Computed values

(100)-oriented PbClI surface (P4/nmm, tetragonal), film thickness 14.2 Å
functional: LDA
ionization potential: 6.4 eV

indium bismuth sulfide (InBiS), I-for-S substitution (I_S) in a sheet, 1 of 12 replaced
functional: mBEEF
remark: doubtful: it includes the strain energy of another functional's geometry
substitution energy: 1.3 eV

(110)-oriented intermetallic Ti2PdCu2 surface (P4/nmm, tetragonal), film thickness 9.0 Å
functional: r²SCAN+SOC
remark: doubtful: it includes the strain energy of another functional's geometry
specific surface energy: 1.8 J/m^2

Hf3Ti3Ge2Si (P-62m), (10-10) surface, 18.1 Å film
functional: r²SCAN+SOC
vacuum work function: 3.8 eV

WV3SeTe7 (R3m)
functional: PBEsol
electronic density of states near the Fermi level (within about 0.4 eV): 0.444 states/eV per atom
spin polarization around the Fermi energy: -15.48 %
max. atomic spin moment ms: 1.247 μ_B

(010)-oriented intermetallic AuCuNi3Sn2 surface (Cm, monoclinic), film thickness 7.8 Å
functional: r2SCAN
specific surface energy: 1.2 J/m^2

yttrium manganese aluminum carbide (YMn2Al2C) (P4/mmm, tetragonal), Ge-for-C substitution (Ge_C), 1 of 4 replaced
functional: PBEsol
substitution energy: 0.3 eV

plutonium osmium silicide (PuOs2Si2) (I4/mmm, tetragonal), (100)-oriented surface, film thickness 8.2 Å
functional: r2SCAN
calculated band-gap energy: 0.0 eV

manganese zirconium tungsten oxide (Mn2ZrWO8) (Cmmm, orthorhombic), (010)-oriented surface, film thickness 10.5 Å
functional: HSE06
remark: not the ground state
specific surface energy: 0.2 J/m^2

lanthanum tin antimonide (La4SnSb2) (I-42d, tetragonal), neutral vacant Sb site (Va_Sb), supercell of 28 atoms
functional: HSEsol
electronic density of states near the Fermi level (within about 0.4 eV): 0.864 states/eV per atom

Zr3YC2S2 (P3m1, trigonal)
functional: PET-MAD-S 1.6 (machine-learned potential)
elastic modulus C44: 111.2 GPa
polycrystalline Poisson's ratio ν (Hill average): 0.206
vL (polycrystal): 6.884 km/s
shear sound speed (polycrystalline): 4.188 km/s
θD from the mean sound velocity: 543.2 K

bismuth molybdenum oxide (Bi6MoO12) (R-3, rhombohedral), S-for-O substitution (S_O) (next to 2 Bi), 1 of 24 replaced
functional: HSE06
remark: doubtful: the cells may differ in a second way, such as a distortion that only some of them made, so their differences needn't come from the stated change
change in cell volume per atom: 9.671 %

potassium sodium thallium oxide (KNaTl2O2) (Cm, monoclinic), (010)-oriented surface, film thickness 5.3 Å
functional: r2SCAN
ionization potential: 3.5 eV

monazite-type LaAsO4 (P21/c), neutral O vacancy (site 4 of 4), 24-atom cell
functional: r2SCAN
calculated widest band gap in the vicinity of the Fermi level: 4.215 eV
calculated HOMO-LUMO energy gap ΔEHL: 4.215 eV

In4GaN5 (Imm2)
functional: r2SCAN
V/N: 15 Å³/atom

magnesium hafnium antimonide (MgHfSb) (Fmmm, orthorhombic)
functional: PBEsol
B0: 76 GPa